Computed values

When a substitutional As atom adjacent to a substitutional Bi atom (As_Ge–Bi_Ge) in Ge (at the measured lattice, charge 0, atom: Ge with 1 As at 2.44 Å and 3 Ge at 2.45 to 2.46 Å, 2.4 Å from the defect) is calculated with r²SCAN, the Bader charge of Ge (ground state) is 0.08 e and the change in the Bader charge of Ge (from the perfect crystal) is 0.08 e.